Crystal	Space group	Theory	Remark	Magnetic moment [μB per atom]	measured
B3O4F	No. 7	r2SCAN+rVV10	-	0.00	-
Na3Mn4N4	P4/mmm	DFT-r2SCAN	-	0.00	-
Rb2CuTaS4	Fddd	DFT-r2SCAN	-	0.00	-
K4CdBr6	No. 229	r2SCAN+rVV10	-	0.00	-
barium tin tetrafluoride (BaSnF4)	No. 123	DFT-r2SCAN	-	0.00	-
Cs2PdI2Cl4	I4/mmm	r2SCAN+rVV10	-	0.00	-
Cs2NaLuI6	No. 225	r2SCAN+rVV10	-	0.00	-
Tl3V2Br9	No. 194	r2SCAN+U+rVV10	-	0.00	-
SrOsB	No. 123	DFT-r2SCAN	-	0.00	-
HgSe	P63/mmc	DFT-PBE	-	0.00	-
LiMn4GaSe6	P63	DFT-r2SCAN	-	0.00	-
MgZrPd2	No. 225	DFT-r2SCAN	-	0.00	-
YMn3O6	No. 50	DFT-r2SCAN	-	0.40	-
Sc5U3S8	R-3m	r2SCAN+rVV10	-	0.52	-
KBaCd2Tl2	No. 194	DFT-r2SCAN	-	0.07	-
trinickel tetrasulfide (Ni3S4)	No. 227	DFT-r2SCAN	-	0.04	-
KFe2O3	No. 11	r2SCAN+U	the magnetic order is undecided	0.17	-
SrMn3CuAs3	No. 25	DFT-r2SCAN	-	0.61	-
EuYCo2O6	No. 26	DFT-r2SCAN	-	0.00	-
silver metaniobate (AgNbO3)	No. 204	DFT-r2SCAN	-	0.00	-
lead bromoiodide (PbIBr)	No. 62	DFT-PBE	-	0.00	-
BaMn2O4	No. 57	r2SCAN+U+rVV10	-	0.29	-
FeOF	P-6m2	r2SCAN+U	-	0.00	-
LaIr2Ge2	No. 129	DFT-r2SCAN	-	0.00	-
scandium orthoborate (ScBO3)	No. 155	DFT-PBE	-	0.00	-
LaMoSbO6	No. 113	r2SCAN+D4	-	0.00	-
Hg3S2	C2/m	r2SCAN+rVV10	-	0.00	-
SrCr2Se4	No. 74	DFT-r2SCAN	-	0.86	-
Na2MoTcO6	No. 14	r2SCAN+rVV10	-	0.00	-
LiFe3Cr2O8	No. 44	r2SCAN+U	-	0.36	Li0.5Fe1.5CrO4 (alloy, spinel): saturation moment per atom = 0.12 μB (0 K)
anhydrous calcium sulfate (CaSO4)	No. 141	DFT-HSE06	-	0.00	-
caesium tellurite (Cs2TeO3)	No. 157	r2SCANh	-	0.00	-